DFT results

[vdW-DF2] defect chalcopyrite CdGa2Se4 [I-4], Al substituting for Cd, 1 in 5 (remark: doubtful: it includes the strain energy of another functional's geometry): substitutional energy = -0.15 eV
[DFT-LDA] zinc blende SiGe, Ga dopant on a Si site (Ga_Si), 1 in 16 (remark: doubtful: it includes the strain energy of another functional's geometry): substitutional energy = 0.15 eV
[DFT-LDA] TiSn2S6 [C2/m], Bi substituting for Sn, 1 in 6: substitutional energy = 0.98 eV
[PET-OMat-S (machine-learned potential)] ZrNbO4 [P-4m2, #115], Y dopant on a Zr site (Y_Zr), 1 in 4: substitutional energy = -1.20 eV
[DFT-LDA] rock-salt AgCl [Fm-3m], Cu substituting for Ag, 1 in 16 (remark: doubtful): substitutional energy = 0.29 eV
[DFT-LDA] AgAl6 [C2/m], Mg substituting for Ag, 1 in 4 (remark: doubtful: it includes the strain energy of another functional's geometry): substitutional energy = 0.02 eV
[GGA-PBEsol] Ge3Si3N8 [Cc, #9], Sb dopant on a Ge site (Sb_Ge) (site 2 of 3), 1 in 6: substitutional energy = 3.66 eV
[MACE-MPA-0 (machine-learned potential)] AgCuIn4 [I422], Li substituting for Ag, 1 in 4: substitutional energy = -0.48 eV
[PET-OMat-S (machine-learned potential)] KMn2As2 [I4/mmm], Cu substituting for Mn, 1 in 10: substitutional energy = 0.21 eV
[GGA-PBEsol] SiGe3O8 [C2, #5], B dopant on a Si site (B_Si), 1 in 4: substitutional energy = 3.95 eV
[PET-MAD-S 1.6 (machine-learned potential)] tetragonal tungsten silicide, vanadium dopant on a W site, under +2% of biaxial strain in the (001) plane, 1 in 9: substitutional energy = -0.31 eV
[GGA-PBEsol] CdMg3O4 [P-4m2, #115], Ga dopant on a Mg site (Ga_Mg) (site 2 of 2), 1 in 12: substitutional energy = 1.80 eV
[GGA-PBEsol] Pd2Si [Fm-3m], Au substituting for Pd, 1 in 16: substitutional energy = 1.12 eV
[r²SCAN+rVV10] HfZrSe2Te2 [P-3m1, #164], Ti dopant on a Hf site (Ti_Hf), 1 in 4 (remark: doubtful: it includes the strain energy of another functional's geometry): substitutional energy = 0.43 eV
[GGA-PBEsol] rock salt titanium mononitride [Fm-3m, #225], Mn dopant on a Ti site (Mn_Ti), 1 in 16: substitutional energy = 3.61 eV
[r²SCAN] Cd2TiSnO6 [R3], In substituting for Cd (site 1 of 2), 1 in 8: substitutional energy = 0.25 eV